monoclinic zirconia, Ta_Zr-Sr_Zr complex, charge 0, spin 1/2, about C1 symmetry, nucleus: Sr with 7 O at 2.33 to 2.47 Å, part of the defect, 2.38 Å from the atom with the most spin / r2SCAN on HSE06 geometries (remark: this charge is never the stable one; the sign means little, as η is near 1) / quadrupole coupling eQVzz/h of ⁸⁷Sr: 65.0 MHz
bare Cu(111), Cl atom (in AlCl2; bonded to Al, and to Cu of the surface) of the adsorbed product of the step AlCl3 → AlCl2* + Cl*, coverage 1.14 per nm² / PBEsol ΔSCF on r2SCAN+rVV10 geometries (remark: not checked against measurements; the product may have lower forms) / core-level Cl 2p3/2 binding-energy shift (relative to Cl bonded to Al in gaseous AlCl3, after adding the adsorbate-free surface's work function): -2.99 eV
α-Al2O3 in R-3c, La on Al's site next to interstitial O, charge -1, spin 1/2, about C1 symmetry, nucleus: O with 4 Al at 1.82 to 2.02 Å, 3.9 Å from the atom with the most spin / r2SCAN on HSE06 geometries (remark: this charge is never the stable one; in a test radical the isotropic part was over 25% off the all-electron value) / isotropic ¹⁷O hyperfine coupling a: -17.8 MHz / axial ¹⁷O hyperfine coupling b (A∥ = a + 2b): -4.76 MHz
cubic yttrium oxide in #206, point defect Sb_Y, charge -3, spin 1/2, on the Y site with 6 O at a mean 2.28 Å, about C2 symmetry, nucleus: O with 4 Y at 2.19 to 2.33 Å, 3.73 Å from the atom with the most spin, mean of 2 alike / DD-PBE0 on HSE06 geometries (remark: this charge is never the stable one) / isotropic ¹⁷O hyperfine coupling a: -15.7 MHz / axial ¹⁷O hyperfine coupling b (A∥ = a + 2b): -4.06 MHz / quadrupole coupling eQVzz/h of ¹⁷O: -0.57 MHz / net spin on the atom (in its Voronoi cell): 0.048 electrons
β-Si3N4(10-10) surface, modified from bare by replacing 2 N with 3 O (0.8 nm⁻²), recoil ejection of Si from the surface, Si kicked along the outward surface normal with 22.26 eV, bonded by 3 Si-N and 1 Si-O bonds, 2.20 Å beneath the topmost atom, 1.32 nm² supercell, T = 0 K, single trajectory / r2SCAN molecular dynamics / kinetic energy of the Si along the normal (at 4.44 fs): 20.14 eV / kinetic energy of the Si along the normal (at 9.16 fs): 17.59 eV / kinetic energy of the Si along the normal (at 13.32 fs): 15.93 eV / kinetic energy of the Si along the normal (at 18.73 fs): 12.73 eV / kinetic energy of the Si along the normal (at 23.74 fs): 10.28 eV / kinetic energy of the Si along the normal (at 30.65 fs): 7.08 eV
zinc blende gallium phosphide in #216, point defect B_i, defect charge +1, conc. 1E20 cm-3, temp. 300 K, relaxation-time approx., w/o free-carrier scattering / HSE06 (partly with r2SCAN force constants) + T-matrix and Boltzmann transport (remark: the same calculation in r2SCAN missed its lab check on dopants that give free carriers; the defect's scattering is probably a little low; from a small supercell, whose images affect the defect strongly) / phonon frequency (below which 50% of the heat is carried): 1.3 THz / phonon mean free path (below which 50% of the heat is carried): 300 nm
cleavage of the In–N bond by HCl in water for the In(OH)F(H2O)-NHIn(OH)2(H2O) cluster model of InN, 3 additional explicit water molecules, 1 M preassociated etchant, incoming ligand binds to the metal first / ωB97M-V/C-PCM//B3LYP-D4 (remark: this method missed its lab check; the vibrations don't confirm a saddle; includes the metal's uptake of water; the metal may hold too few waters; forms with a further bridge, which can be much lower, were left out) / Gibbs energy of the first transition state relative to the separated reactants (In-Cl forms, 25 °C): -103.1 kJ/mol
CuAu-I ordered InGaAs2 in P-4m2, Zr on Ga's site, an ordered alloy, in its lowest form at each charge / hybrid DFT (HSE06) (remark: not checked against measurements) / relaxation volume (charge +1, Fermi level at the valence band top): 14.0 Å³ / relaxation volume (charge +1, Fermi level at the conduction band bottom): 30.6 Å³ / slope of the formation energy with tensile biaxial strain in the (001) plane (charge +1, Fermi level at the valence band top): -114 meV/% / slope of the formation energy with tensile strain under uniaxial stress along [100] of the tetragonal cell (charge +1, Fermi level at the valence band top): -56 meV/%
pristine (0001) facet of Ru, ordered monolayer of the phosphonic acid C12H27O3P (R-PO(OH)2 → RPO3H* + ½ H2, R = dodecyl), 3.97 molecules/nm², 1 per cell / optB88-vdW on rev-vdW-DF2 geometries (remark: this kind of calculation missed its lab check; such changes were mostly too negative; noisy by about 0.05 eV) / change in work function on coating: -2.54 eV
reaction [Co(C3H2O4)(H2O)4]⁺ + C3H2O4²⁻ ⇌ [Co(C3H2O4)2(H2O)2]⁻ + 2 H2O in aqueous solution, ligand, in any protonation state: malonate / ωB97M-V/SMD//B3LYP-D4 with 12 explicit outer waters (remark: this method missed its lab check; the method's mean absolute error on like measurements is 2.5 log units; a structure keeps a stray imaginary mode) / log10 of the binding constant at 25 °C: 7.2 / standard Gibbs energy of reaction at 25 °C: -41.1 kJ/mol
bare, unpassivated (110) InP, Si atom (bonded to 2 N and 2 C) of intact adsorbed SiMe2(NMe2)2, adsorption density 0.68 nm⁻² / PBEsol ΔSCF on r2SCAN+rVV10 geometries (remark: not checked against measurements) / core-level Si 2p3/2 binding-energy shift (relative to Si bonded to 2 N and 2 C in gaseous SiMe2(NMe2)2): 0.27 eV
pristine molybdenum (110) surface, one impact of a neutral 50 eV Ar atom, projectile launched 75° from the normal, aimed to miss one top-layer molybdenum atom by 1.79 Å and another by 1.24 Å, 0 K substrate / r2SCAN molecular dynamics (remark: not checked against measurements; one trajectory, not a mean) / number of the slab's bonds left broken: 0.00
initially bare Nb(110), after adsorbing 26.1 F per nm², removal of one surface atom as NbF5(g), 0.92 nm² cell / rev-vdW-DF2//r2SCAN+rVV10 (remark: not checked against measurements; a rebuilt layer, which a real surface needn't reach; an upper bound) / removal energy (at the easiest site found, with any ligands taken from the surface): 0.88 eV
bilayer of BiTeCl (Te-Bi-Cl from the bottom) sliding from AbC AbC to AbC BcA stacking, site order: bottom to top, uppercase = anion / rev-vdW-DF2 (remark: not checked against measurements) / lattice constant (fixed at the lone layer's): 4.250 Å / change in the electrostatic potential step (vacuum above minus below): 55.7 mV / switchable 2D polarization (half the magnitude of the change in the vertical dipole per area): 0.246 pC/m
Cl on O's site in amorphous In-Ga-Zn oxide (In:Ga:Zn = 5:1:6), at an O site originally bonded to Ga at 1.87 Å, Zn at 2.02 Å, Zn at 2.10 Å, Zn at 2.14 Å, Fermi level at the conduction band minimum, against ½Cl2 and ½O2 / hybrid DFT (HSE06) (remark: a learned potential made the glass; not checked against measurements; one site in one model; may include the glass's own relaxation; includes a lasting rearrangement of the glass) / formation energy (charge +1): 0.64 eV
WSi2 in I4/mmm, C11b structure, in tension along [111], other stresses relaxed / RPBE / true tensile stress (at 1% tensile strain): 4.57 GPa / true tensile stress (at 2.5% tensile strain): 10.8 GPa / true tensile stress (at 5% tensile strain): 19.2 GPa / true tensile stress (at 7.5% tensile strain): 25.7 GPa / true tensile stress (at 10% tensile strain): 30.6 GPa